DFT results

We ran LAK on Hf4Pt4AlInSb2 [#82] (remark: doubtful: it includes the strain energy of another functional's geometry) and found that its formation energy per atom is -1.06 eV atom⁻¹. We ran WC on Ti5In2Sb (100) [#139] (10.4 Å thick film) and found that its average DOS within approximately ±0.2 eV of the Fermi level is 1.041 states/eV per atom. When an Al_Pb center (site 2 of 3) in Pb3TiO5 [#4] (substituted fraction x = 1/12) is calculated with r²SCAN+rVV10, the net spin magnetic moment per cell is 1 μB. When IrNi2 [#139] is calculated with rVV10, the calculated band gap is 0.00 eV. When Co8Au (001) [#139] (7.1 Å thick film) is calculated with DFT-HSE06 (remark: doubtful: it includes the strain energy of another functional's geometry), the surface energy is 1.57 J/m2. We ran LAK on Nb4Te7S [#156] (remark: doubtful: it includes the strain energy of another functional's geometry) and found that its formation energy referenced to the P-3m1 phases of NbTe2 and NbS2 is 35.87 meV/atom. When Ni2HfGe2 [P4/nmm] is calculated with SevenNet-0 (machine-learned potential) (remark: without LO-TO splitting), the ω_max(Γ) is 338 1/cm. We ran DFT-PBEsol on a Sb_P center (site 2 of 3) in Ga4NP3 [#160] (substituted fraction x = 1/12) and found that its substitution energy E_sub is 1.61 eV.